| crystal | system | theory | remark | result |
|---|---|---|---|---|
| amorphous InGaZnO4 | O atom (bonded to 1 In, 1 Ga and 1 Zn; 2.42 Å from the defect) at an O vacancy (charge 0; the missing O was bonded to 2 Ga and 1 Zn; nearest metals Ga at 1.3 Å, Zn at 1.9 Å, Ga at 2.5 Å, Ga at 3.1 Å and Zn at 3.4 Å) | LAK on r²SCAN geometries | such values missed their lab check; a learned potential made the glass | C_Q(¹⁷O) 4.38 MHz |
| amorphous oxide with a metal composition of In:Ga:Zn = 3:1:2 | O atom (of a hydroxyl; neighbours Ga at 1.84 Å (which has 4 O), In at 2.21 Å (6 O); H at 0.966 Å; 0.97 Å from the defect) at interstitial H (charge -1; as a hydroxyl; nearest metals Ga at 2.3 Å, In at 2.7 Å, In at 2.7 Å, Zn at 3.1 Å and In at 3.2 Å) | DFT (r2SCAN) | such values missed their lab check; a learned potential made the glass; metals trap two of the electrons, and in HSE06 such forms are almost never as stable as charge +1; includes a lasting rearrangement of the glass; the sign means little, as η is near 1 | C_Q(¹⁷O) 6.65 MHz; electric field gradient asymmetry parameter 0.85 |
| amorphous In-Ga-Zn oxide (In:Ga:Zn = 2:2:1) | O atom (bonded to 1 In and 2 Ga at 1.83 to 2.26 Å), defect-free, quenched sample 2 | r²SCAN with semicore states | such values missed their lab check; a learned potential made the glass | C_Q(¹⁷O) 5.89 MHz |
| amorphous In-Zn oxide (In:Zn = 1:5) | O atom (bonded to 1 In and 3 Zn; 3.50 Å from the defect) at an O vacancy holding two H (charge 0; as two H on metals; the missing O was bonded to 3 In; nearest metals In at 2.0 Å, In at 2.3 Å, In at 2.8 Å, Zn at 3.5 Å and Zn at 3.6 Å) | HSE06 on r²SCAN geometries | such values missed their lab check; a learned potential made the glass | C_Q(¹⁷O) 2.70 MHz |